DFT results

| crystal | space group | functional | shear modulus of elasticity [GPa] | Young's modulus [GPa] | Poisson's ratio | crystal density [g cm⁻³] | bulk modulus [GPa] | A_U | lab value |
|---|---|---|---|---|---|---|---|---|---|
| Pd₂SnTi₂ | R3̄m, #166 | DFT-r2SCAN | 35.7 | 99.0 | 0.39 | 8.53 | 146 | 14 | - |
| P₂PtZr₆ | P6̄2m, #189 | DFT-r2SCAN | 72.3 | 185 | 0.28 | 7.64 | 139 | 0.09 | - |
| OPb | Pmn2₁, #31 | r2SCAN+rVV10 | 12.2 | 31.9 | 0.31 | 9.86 | 24.9 | 3.3 | OPb (phase not stated): density = 9.53 g/cm³ (specific gravity; yellow lead oxide, sold as litharge), bulk modulus = 23.1 GPa |
| NaNbRb₂S₄ | P1̄, #2 | r2SCAN+rVV10 | 10.6 | 27.2 | 0.28 | 2.93 | 20.3 | 0.76 | - |
| C₄H₈Br₂CdO₄Pb₂ | P1̄, #2 | r2SCAN+rVV10 | 8.3 | 21.8 | 0.32 | 4.67 | 17.9 | 3.1 | - |
| Al₃C₃Gd | P6₃/mmc, #194 | DFT-r2SCAN | 141 | 329 | 0.17 | 5.13 | 164 | 0.02 | - |
| MoNbSe₄ | P6̄m2, #187 | r2SCAN+rVV10 | 28.8 | 72.0 | 0.25 | 6.49 | 38.3 | 4.5 | - |
| AlBa₂BiS₅ | Pnma, #62 | r2SCAN+rVV10 | 21.2 | 53.1 | 0.25 | 4.62 | 34.2 | 0.90 | - |